First-principles data

| compound | space group | functional | result |
|---|---|---|---|
| CuGaAl | F4̄3m | DFT (r2SCAN) | optical reflectivity R at 450 nm 68 %; optical reflectivity R at 550 nm 41 %; optical reflectivity R at 633 nm 41 %; optical reflectivity R at 650 nm 44 % |
| Sr₂ZnH₆ | P3̄m1 | DFT (r2SCAN) | basal-plane hole effective mass 0.44 m_0; hole effective mass along the c axis 0.45 m_0 |